Simulation summary

| crystal | system | functional | remark | quadrupole coupling C_Q of ⁷¹Ga [MHz] |
|---|---|---|---|---|
| non-crystalline InGaZnO₄ formed by cooling at 270 kelvin per picosecond | Ga atom (bonded to 5 O at 1.86 to 2.08 Å), pristine, quenched model 1 | LAK on r²SCAN geometries | such values missed their lab check; a learned potential made the glass | 16.7 |